DFT results

an As adatom on bare GaAs(110) was studied in r2SCAN+rVV10, where its shortest interatomic distance to Ga at the top of the lowest hopping barrier equals 2.39 angstrom, its vertical distance above the clean surface's outermost atom at the saddle of the minimum-barrier hop equals 0.74 angstrom, its Bader charge at the saddle point for the most favorable hop equals -0.12 e and its size of the adatom's Hirshfeld spin moment at the activated state of the easiest hop equals 0.64 μ_B.